Calculated properties

r2SCAN run on Ni2CuAl3 (Cmmm), at 5 GPa finished: calculated band gap = 0.0 eV
GLLB-SC run on beta-Ge3N4 (P63/m) finished: calculated band gap = 3.7 eV
HSE06+D3 run on TeAsCl (P3m1) finished: calculated band gap = 1.8 eV
HSE06 run on CsAuH2 (R-3m) finished: calculated band gap = 4.2 eV
B1WC run on Li2In2TeSe3 (C2) finished: calculated band gap = 2.3 eV
TASK run on zincblende BeS (F-43m) finished: calculated band gap = 4.4 eV [lab value: band gap = 5.5 eV]
PBEsol+D3(BJ) run on LaPbSbO6 (P312), external pressure of 20 GPa finished: calculated band gap = 2.6 eV
TPSS run on KIrS2 (R-3m) finished: calculated band gap = 0.0 eV
HSE06 run on Mg2Cd2ZnS5 (I-4m2) finished: calculated band gap = 3.0 eV
HSE06 run on ordered Rb0.5Cs0.5Br (R-3m) finished: calculated band gap = 5.4 eV
HSE06 run on BaSrCaWO6 (F-43m) finished: calculated band gap = 4.3 eV
LDA run on La3YSc4Sb4 (I4mm) finished: calculated band gap = 0.0 eV
r2SCAN+SOC run on SnPbGe3Si3 (Pm), +2% biaxial strain in the (001) plane, other dimensions held finished: calculated band gap = 0.0 eV
M11 run on Ca2BiTaO6 (R-3) finished: calculated band gap = 8.6 eV
AM05 run on monoclinic Ga2O3, (001) in-plane biaxial strain of -2% finished: calculated band gap = 2.5 eV [lab value: unstrained Ga2O3 (C2/m): band gap = 4.8 eV]
r2SCAN0 run on ZnCd2HgS3Se (Pm) finished: calculated band gap = 2.3 eV